First-principles data

* gas-phase dissociation acac → CH3CCHC(O)CH3 + O, parent molecule: the neutral radical of the acetylacetonato ligand: ωB97M-V//ωB97X-D3(BJ) (remark: not checked against measurements) bond dissociation energy at 0 K 5.52 eV
* gas-phase dissociation BMe3(PH3) → BMe2(PH3) + CH3: B2GP-PLYP-D3(BJ)//ωB97X-D3(BJ) (remark: not checked against measurements) bond dissociation energy at 0 K 3.48 eV
* gas-phase dissociation EtC≡CEt → CH3CH2CCCH2 + CH3, parent molecule: 3-hexyne: PBE0-D3(BJ)//ωB97X-D3(BJ) (remark: not checked against measurements) bond dissociation energy at 0 K 3.12 eV
* cleavage of the AlH–Cl bond in gas-phase AlHCl: B2GP-PLYP-D3(BJ)//ωB97X-D3(BJ) (remark: not checked against measurements) bond dissociation energy at 0 K 3.66 eV
* cleavage of the CH3CF–H bond in gas-phase CH3CHF, parent molecule: 1-fluoroethyl radical: PBE0-D3(BJ)//ωB97X-D3(BJ) (remark: not checked against measurements) bond dissociation energy at 0 K 3.91 eV
* the gas-phase dissociation SnH2(OMe2) → SnH(OMe2) + H: PBE0-D3(BJ)//ωB97X-D3(BJ) (remark: not checked against measurements) bond dissociation energy at 0 K 2.64 eV
* gas-phase dissociation InMe2(O2CH) → InMe(O2CH) + CH3: PBE0-D3(BJ)//ωB97X-D3(BJ) (remark: not checked against measurements) bond dissociation energy at 0 K 2.68 eV
* gas-phase dissociation MoCl(NCMe) → Mo(NCMe) + Cl, NCMe: acetonitrile: CCSD(T)//ωB97X-D3(BJ) (remark: not checked against measurements; a ground state's spin is unsure) bond dissociation energy at 0 K 4.53 eV
* gas-phase dissociation Mo(PMe3)2 → Mo(PMe3) + PMe3: ωB97M-V//ωB97X-D3(BJ) (remark: not checked against measurements; a ground state's spin is unsure) bond dissociation energy at 0 K 1.09 eV
* gas-phase dissociation tBuNHNH2 → CH3C(CH2)(CH3)NHNH2 + H, parent molecule: tert-butylhydrazine: B2GP-PLYP-D3(BJ)//ωB97X-D3(BJ) (remark: not checked against measurements) bond dissociation energy at 0 K 4.23 eV
* the gas-phase dissociation tBuNHNH2 → tBu + N2H3, parent molecule: tert-butylhydrazine: r2SCAN-D4//ωB97X-D3(BJ) (remark: not checked against measurements) bond dissociation energy at 0 K 2.30 eV
* bond scission in a free HfCl4(OH2) molecule to form HfCl4 and H2O: r2SCAN-D4//ωB97X-D3(BJ) (remark: not checked against measurements) bond dissociation energy at 0 K 0.62 eV
* gas-phase dissociation InCl2(OEt) → InCl(OEt) + Cl: B2GP-PLYP-D3(BJ)//ωB97X-D3(BJ) (remark: not checked against measurements) bond dissociation energy at 0 K 3.65 eV
* the gas-phase dissociation Ni(CO)3(PF3) → Ni(CO)3 + PF3: r2SCAN-D4//ωB97X-D3(BJ) (remark: not checked against measurements) bond dissociation energy at 0 K 1.33 eV
* the gas-phase dissociation HfFCl3 → HfFCl2 + Cl: B2GP-PLYP-D3(BJ)//ωB97X-D3(BJ) (remark: not checked against measurements) bond dissociation energy at 0 K 5.26 eV
* gas-phase dissociation MoMeF5 → MoF5 + CH3: B2GP-PLYP-D3(BJ)//ωB97X-D3(BJ) (remark: not checked against measurements) bond dissociation energy at 0 K 1.06 eV